## Ruddlesden-Popper barium orthoplumbate, Cl atom occupying an O lattice site (ClO) (next to 2 Pb), 5% Cl
DFT-PBEsol results
c-axis length: 13.31 Å
⟨d⟩ from the doped site to its 2 NNs: 2.565 Å
change in cell volume per atom: 5.225 %